First-principles data

- single Pd-for-Si substitution in the top atomic plane of the Si/Ti-terminated C54-TiSi2(131) slab, lattice constants ordered a < b < c: rev-vdW-DF2 Pd height above the topmost atoms of the clean surface 0.31 Å, displacement Δr of Pd from its nominal lattice site 0.31 Å, Pd–Si nearest-neighbour distance 2.57 Å, Pd–Ti nearest-neighbour distance 2.65 Å, Bader charge on Pd -0.78 e, maximum relaxation distance of any host atom 0.14 Å